Calculated properties

compound	symmetry	system	theory	remark	surface formation energy [J m⁻²]
hexagonal Ba2Pt3Zn6	P-62m	(10-10) surface, film thickness 6.8 Å	r2SCAN+SOC	doubtful: it includes the strain energy of another functional's geometry	0.68
trigonal Pt2NiCu9	P-3m1	(0001) surface, film thickness 12.5 Å	r²SCAN	-	1.54
tetragonal ZrCoGe	P4/nmm	(100) surface, film thickness 7.6 Å	PBEsol	-	2.24
rhombohedral Pd2CuSn4	R-3m	(0001) surface, film thickness 9.0 Å	HSE06	doubtful: it includes the strain energy of another functional's geometry	0.81
cubic Ti2WAl	Fm-3m	(110) surface, film thickness 11.1 Å	r2SCAN+SOC	doubtful: it includes the strain energy of another functional's geometry	2.38
La2ScInO6	P21/c	(010) surface, 11.3 Å film	LDA	doubtful: it includes the strain energy of another functional's geometry	1.39
hexagonal KLiS	P63/mmc	(11-20) surface, film thickness 6.2 Å	PET-OMat-S (machine-learned potential)	-	0.47
rhombohedral Cd2Hg2STe3	R3m	(11-20) surface, film thickness 4.5 Å	PBEsol	-	0.16
tetragonal FePt4Pd	P4/mmm	(101) surface, film thickness 10.6 Å	EAM (force field)	-	2.58
orthorhombic La3SnSb2	Immm	(010) surface, film thickness 9.7 Å	PET-MAD-S 1.6 (machine-learned potential)	-	0.54
Au4InSnSb2	I4/mmm	(100) surface, 5.6 Å film	HSE06	doubtful: it includes the strain energy of another functional's geometry	0.42
orthorhombic Pt3Ni7	Pmm2	(110) surface, film thickness 4.2 Å	r²SCAN	-	1.90
rhombohedral YBiO3	R-3	(0001) surface, film thickness 19.7 Å	SevenNet-l3i5 (machine-learned potential)	-	1.02
L12 Fe3Ga	-	(311) surface, film thickness 5.4 Å	r2SCAN+rVV10	doubtful: it includes the strain energy of another functional's geometry	2.56
V3SiC	Pnma	(001) surface, 5.6 Å film	r²SCAN	-	2.95
cubic MgNbRuAl	F-43m	(110) surface, film thickness 17.7 Å	HSE06	doubtful: it includes the strain energy of another functional's geometry	2.10
tetragonal NiAuIn4	P4/mmm	(101) surface, film thickness 11.0 Å	r2SCAN+rVV10	-	1.06
monoclinic In5NP3As	Cm	(010) surface, film thickness 6.1 Å	LDA	doubtful: it includes the strain energy of another functional's geometry	0.81
orthorhombic K2TlBr3	Immm	(001) surface, film thickness 13.9 Å	SCAN+rVV10	doubtful: it includes the strain energy of another functional's geometry	0.30
tetragonal La3RhSe2	I4/mmm	(100) surface, film thickness 8.5 Å	PBEsol	-	0.98
tetragonal Ti3InAl2	P4/mmm	(110) surface, film thickness 8.1 Å	PET-MAD-S 1.6 (machine-learned potential)	-	1.68
In2Al3P4Sb	R3m	(11-20) surface, 6.1 Å film	LDA	doubtful: it includes the strain energy of another functional's geometry	0.90
monoclinic Pd5Zn6	C2/m	(110) surface, film thickness 10.5 Å	PET-OMat-S (machine-learned potential)	-	1.08
orthorhombic CeIrSb	Pnma	(010) surface, film thickness 6.8 Å	PET-OMat-S (machine-learned potential)	-	0.88
orthorhombic TaW3	Immm	(010) surface, film thickness 6.7 Å	WC	doubtful: it includes the strain energy of another functional's geometry	3.48
tetragonal Sc3HfCu2	P4mm	(110) surface, film thickness 6.7 Å	SevenNet-l3i5 (machine-learned potential)	-	1.00
tetragonal NiIn3	P42/mnm	(100) surface, film thickness 6.8 Å	r²SCAN	-	0.84
orthorhombic HfCrAl4	Pmma	(001) surface, film thickness 19.7 Å	MACE-MPA-0 (machine-learned potential)	-	1.23
trigonal MgCd2Zn3S6	P31m	(10-10) surface, film thickness 11.7 Å	AM05	doubtful: it includes the strain energy of another functional's geometry	0.36
tetragonal WFePt2	I4/mmm	(100) surface, film thickness 7.5 Å	r²SCAN	doubtful: it includes the strain energy of another functional's geometry	2.53
trigonal CsMnVCl6	P312	(11-20) surface, film thickness 9.5 Å	r2SCAN+rVV10	doubtful: it includes the strain energy of another functional's geometry	0.22
tetragonal CoPt	P4/nmm	(110) surface, film thickness 7.6 Å	HSE12s	doubtful: it includes the strain energy of another functional's geometry	0.96